Computed values

formula	space group	system	method	remark	result
Al₄In₃LiCa₂	P4̄m2, #115	-	MACE-MPA-0 (machine-learned potential)	-	minimum optical phonon frequency ω_min at the Γ point (imaginary modes negative) 26.97 cm^-1
ordered AlP₀.₅As₀.₅	R3m, #160	(101̄0)-plane biaxial strain: -0.8%	HSE06	-	calculated energy gap 1.99 eV
Al₈Ni₂Nb	Immm, #71	-	LDA	-	calculated energy gap 0.00 eV
Sc₂MgO₄	Cmce, #64	-	PBEsol	doubtful	directionally averaged hole effective mass (harmonic mean) 2.171 m_0